H2 adsorbed on Rh(211) precovered with 2.2 acac per nm², 1.78 nm² cell, acac: acetylacetonate by optB88-vdW//rev-vdW-DF2 (remark: the same calculation in rev-vdW-DF2 missed its lab check on clean surfaces; it may split as it lands) => ΔE_ads (negative for stable adsorption) -0.14 eV
CH₃CH(CH₃)OH on Ir(111) with 7.8 preadsorbed CO per nm², surface cell area 1.03 nm² by rev-vdW-DF2 (remark: this method missed its lab check on clean surfaces; the layer rearranges into a higher form than its reference, and a lower one may exist) => ΔE_ads (negative for stable adsorption) -0.51 eV, change in adsorbate binding energy from the clean surface (positive = weakened, negative = strengthened) 0.35 eV